Simulation summary

KNaTe (Pnma) by HSE06+D3 => theoretical least direct gap 3.13 eV, density 3.38 g/cm³, energy above competing phases -62 meV/atom
L12 ScGa₃ by r²SCAN => phonon-limited resistivity at 300 K along the best direction in r2SCAN 12.61 μΩ cm, ratio of the highest to the lowest resistivity by direction in r2SCAN 1, phonon-limited resistivity at 77 K by Ziman's formula 1.93 μΩ cm, rise of the phonon-limited resistivity with temperature at 300 K in r2SCAN 0.36 % per K, Drude lifetime of the electrons at 300 K in r2SCAN 7.6 fs, plasma energy in r2SCAN 7.14 eV